{"formula": "MoZrN", "sg": "P4/nmm", "case": "(001) surface", "xc": "RPBE", "remark": "on (001), O next to Zr, H to N and Zr", "RPBE energy barrier for dissociative chemisorption of H2O(g) [eV]": 0.07, "dissociation barrier of adsorbed H2O (RPBE) [eV]": 0.38, "H2O dissociation TS energy (RPBE) [eV]": 0.074}
{"formula": "CeSn3", "sg": "Pm-3m", "case": "(111) surface", "xc": "RPBE", "remark": "on (111), O next to Ce, H to Ce and Sn", "RPBE energy barrier for dissociative chemisorption of H2O(g) [eV]": 0.37, "dissociation barrier of adsorbed H2O (RPBE) [eV]": 0.84, "H2O dissociation TS energy (RPBE) [eV]": 0.373, "dissociative chemisorption energy of H2O with fragments on neighbouring sites at the RPBE level [eV]": -0.31}
{"formula": "NiCo3", "sg": "P63/mmc", "case": "(0001) surface", "xc": "RPBE", "remark": "on (0001), O next to Co, H to Co and Ni", "RPBE energy barrier for dissociative chemisorption of H2O(g) [eV]": 0.89, "H2O dissociation TS energy (RPBE) [eV]": 0.888, "dissociative chemisorption energy of H2O with fragments on neighbouring sites at the RPBE level [eV]": -0.19}
{"formula": "Hf4ZrN5", "sg": "I4/m", "case": "(001) surface", "xc": "RPBE", "remark": "on (001), with the saddle 0.11 eV below the gas", "RPBE energy barrier for dissociative chemisorption of H2O(g) [eV]": 0.00}
{"formula": "La2Ir3Ge5", "sg": "Ibam", "case": "(010) surface", "xc": "RPBE", "remark": "on (010), O next to La, H to Ir and La", "RPBE energy barrier for dissociative chemisorption of H2O(g) [eV]": 0.03, "dissociation barrier of adsorbed H2O (RPBE) [eV]": 0.57, "H2O dissociation TS energy (RPBE) [eV]": 0.032, "dissociative chemisorption energy of H2O with fragments on neighbouring sites at the RPBE level [eV]": -0.73}
{"formula": "Y4AsSe3", "sg": "I4/mmm", "case": "(001) surface", "xc": "RPBE", "remark": "on the Y2AsSe side of (001), O next to Y, H to As and Y", "RPBE energy barrier for dissociative chemisorption of H2O(g) [eV]": 0.22, "dissociation barrier of adsorbed H2O (RPBE) [eV]": 0.71, "H2O dissociation TS energy (RPBE) [eV]": 0.22}
{"formula": "GaRh4Mg2Ge", "sg": "P4/mmm", "case": "(112) surface", "xc": "RPBE", "remark": "on (112), O next to Mg, H to Rh", "RPBE energy barrier for dissociative chemisorption of H2O(g) [eV]": 0.20, "dissociation barrier of adsorbed H2O (RPBE) [eV]": 0.63, "H2O dissociation TS energy (RPBE) [eV]": 0.20}
{"formula": "ZrCoSn", "sg": "P-62m", "case": "(11-21) surface", "xc": "RPBE", "remark": "on the ZrCo side of (11−21), with the saddle 0.15 eV below the gas", "RPBE energy barrier for dissociative chemisorption of H2O(g) [eV]": 0.00}
{"formula": "stannite SnHgCu2Se4", "sg": "I-42m", "case": "(102) surface", "xc": "RPBE", "remark": "on (102), O next to Sn, H to Se", "RPBE energy barrier for dissociative chemisorption of H2O(g) [eV]": 0.28, "dissociation barrier of adsorbed H2O (RPBE) [eV]": 0.67, "H2O dissociation TS energy (RPBE) [eV]": 0.282, "dissociative chemisorption energy of H2O with fragments on neighbouring sites at the RPBE level [eV]": 0.14}
{"formula": "L12 lanthanum tristannide", "sg": "Pm-3m", "case": "(111) surface", "xc": "RPBE", "remark": "on (111), O next to La, H to La and Sn", "RPBE energy barrier for dissociative chemisorption of H2O(g) [eV]": 0.51, "dissociation barrier of adsorbed H2O (RPBE) [eV]": 0.93, "H2O dissociation TS energy (RPBE) [eV]": 0.514}
{"formula": "Zr3TiN4", "sg": "R-3m", "case": "(01-18) surface", "xc": "RPBE", "remark": "on (01−18), with the saddle 0.15 eV below the gas", "RPBE energy barrier for dissociative chemisorption of H2O(g) [eV]": 0.00}
{"formula": "MgTi3N4", "sg": "Cmmm", "case": "(201) surface", "xc": "RPBE", "remark": "on (201), with the saddle 0.07 eV below the gas", "RPBE energy barrier for dissociative chemisorption of H2O(g) [eV]": 0.00}
{"formula": "Hf8C4N3", "sg": "C2/m", "case": "(010) surface", "xc": "RPBE", "remark": "on the Hf2CN side of (010), with the saddle 0.33 eV below the gas", "RPBE energy barrier for dissociative chemisorption of H2O(g) [eV]": 0.00}